DFT results

[LAK on r2SCAN geometries] InGaZnO4 in a low-density amorphous state at 5.53 g/cm³, O atom (neighbours Ga at 1.83 Å (which has 4 O), In at 2.10 Å (3 O), In at 2.23 Å (6 O); 4.22 Å from the defect) at an O vacancy holding one H (charge 0; as H on metal; the missing O was bonded to 2 In and 1 Zn; nearest metals Zn at 1.9 Å, In at 2.2 Å, In at 2.2 Å, In at 3.2 Å and Zn at 3.2 Å) (remark: a learned potential made the glass; it may ionize in a larger cell; this form is never the stable one in HSE06): local s spin magnetization inside the PAW sphere = 0.008 electrons, atomic p spin population (PAW sphere) = 0.062 electrons